{"compound": "InGa3AsPSb2", "space_group": "No. 24", "method": "GW (G0W0@r²SCAN)", "computed minimum vertical band gap [eV]": 0.707}
{"compound": "LaPd2Zn2", "space_group": "No. 139", "method": "PBEsol", "K0 [GPa]": 100}
{"compound": "NbNi2", "space_group": "No. 194", "method": "r2SCAN", "volume per atom [A^3/atom]": 12.7}
{"compound": "L12-ordered Fe3Pt", "system": "biaxially strained by +1% in the (111) plane", "method": "r2SCAN", "computed band gap [eV]": 0.00}
{"compound": "Rb4O8ICl3", "space_group": "No. 44", "system": "uniaxially strained by -2% along [010]", "method": "HSE06", "computed band gap [eV]": 3.09}
{"compound": "Ti2Au2C", "space_group": "No. 166", "method": "PBEsol", "density of states within about 0.2 eV of the Fermi energy [states/eV per atom]": 0.469, "modulus of rigidity (Hill average) [GPa]": 66.81, "VRH-averaged elastic modulus E [GPa]": 177.1, "single-crystal elastic constant C11 [GPa]": 251.3, "single-crystal elastic constant C12 [GPa]": 114.2, "single-crystal elastic constant C13 [GPa]": 126.0}
{"compound": "Cd3ZnTe4", "space_group": "No. 160", "method": "Stillinger-Weber (force field)", "K0 [GPa]": 46}
{"compound": "C20H12F2N4O4", "space_group": "No. 15", "method": "rVV10", "remark": "doubtful", "electron band mass [m_0]": 7.44}